Calculated properties

Q: What does r2SCAN meta-GGA give for Er2Cu2O5 (Pna2_1) (remark: 4f levels left out)?
A: The calculated smallest direct gap is 1.48 eV.

Task: estimate the HSE06 hybrid DFT result for CuAsO4 (C2/m).
Answer: calculated smallest direct gap 2.49 eV and calculated SOC-corrected band gap 2.24 eV

Task: estimate the r2SCAN+U+rVV10 result for CoSiF6·6H2O (P-1).
Answer: calculated smallest direct gap 4.02 eV

Task: estimate the HSE06 hybrid DFT result for RbKPoSe4 (Cm).
Answer: calculated smallest direct gap 1.80 eV, calculated SOC-corrected band gap 1.48 eV and calculated Eg^dir (with SOC) 1.73 eV